Crystal & Symmetry & System & Theory & Remark & Result \\
\hline
Pd15Mn8Ge8H & F-43m, no. 216 & - & r2SCAN & - & ΔHf -0.40 eV per atom \\
Be2ZnMgSe4 & I-4, no. 82 & - & r2SCAN+rVV10 & - & G 35 GPa; tensile modulus 89 GPa \\
Pd3Cs6C4 & R-3, no. 148 & (11-20) surface & r2SCAN & - & ionization energy 1.05 eV \\
TaW2Mo & C2/m & (221) surface & r2SCAN & - & specific surface energy 3.27 J/m² \\
Al9Co10Mn & I4/m, no. 87 & (210) surface & PET-MAD, on structures that it relaxed and DFT didn't & on (210), nearest to Co & ΔE‡(N2* dissociation, MLIP//MLIP) 0.74 eV; energy of the N2 dissociation transition state, optimised and evaluated with a machine-learned interatomic potential -0.08 eV \\
Zr3P & P42/n, no. 86 & (411) surface & r2SCAN & - & specific surface energy 1.85 J/m² \\
HgNa2SiO4 & Pc, no. 7 & - & r2SCAN & - & D_calc 5.02 g/cm3; formation energy with respect to competing phases 42 meV per atom; E_coh per atom 4.31 eV per atom \\
Sc3TaC3 & I4132 & - & r2SCAN+rVV10 & - & net magnetic moment μ 0.06 μB per atom \\
CoGa5B6O18 & P-3, no. 147 & - & r2SCAN & - & G 123 GPa; tensile modulus 311 GPa \\
Ba3V2O8 & R-3m & neutral O vacancy, O-rich & r2SCAN+U & - & E_f 5.50 eV \\
Ti3Si & Pm-3m & (211) surface & r2SCAN & - & work function φ 3.85 eV \\
AlLu3O6 & R-3, no. 148 & - & HSE06 & - & calculated smallest valence-to-conduction band separation at the same k-point 6.31 eV \\
Cd3TeI4 & I-4m2, no. 119 & interstitial H & r2SCAN+rVV10, against HSE06's band edges & - & donor ionisation energy (EC − ED) 1.09 eV; acceptor ionization energy ΔEA from the valence band edge 1.51 eV; depth of the defect's deepest level from the nearer band edge 1.09 eV; formation energy of interstitial H⁺ with the Fermi level at the valence band maximum 0.61 eV \\
GaMg2SbN4 & P2/c, no. 13 & - & r2SCAN+rVV10 & - & ΔHf -0.50 eV per atom \\
W2Re3O2N8H5 & Cm & - & HSE06 & - & calculated smallest valence-to-conduction band separation at the same k-point 2.32 eV \\
SnTe & P213, no. 198 & (110) surface & r2SCAN+rVV10 & - & ionization energy 4.84 eV \\
Rb4NaLi3O4 & P-42m & - & r2SCAN & - & calculated band-gap energy 2.72 eV \\
AlFeHf & Imma, no. 74 & double counting: fixed, kelvin: 600, wavelength: 633 & r2SCAN+DMFT at 600 K with a fixed double counting, paramagnetic, from the conductivity under 0.5 eV & - & plasma energy ħω_p from σ1(ω) below 0.5 eV in dynamical mean-field theory 4.41 eV \\
Ti8Pt8InSi7 & F-43m & - & PBEsol & - & Wulff-shape surface energy Σγ_hkl A_hkl/ΣA_hkl 1.84 J/m²; flatness of the equilibrium crystal shape 1; elongation of the equilibrium morphology 1; sphericity (Wulff construction) 0.92; 5 nm particle formation energy -0.655 eV per atom \\
TaO5As & P4/n, no. 85 & - & HSE06 & - & net magnetic moment μ 0.00 μB per atom \\
MgPdSn & F-43m & - & r2SCAN & - & net magnetic moment μ 0.00 μB per atom \\
Ti3HfSi4 & Pm, no. 6 & (210) surface, slab: large & BEEF-vdW, on RPBE's structures & - & H adsorption energy (BEEF-vdW) -0.10 eV \\
Ra2Hf6N9 & P21/c & - & r2SCAN & - & net magnetic moment μ 0.00 μB per atom \\
PtNi2 & I4/mmm, no. 139 & - & r2SCAN & - & G 96 GPa; tensile modulus 254 GPa \\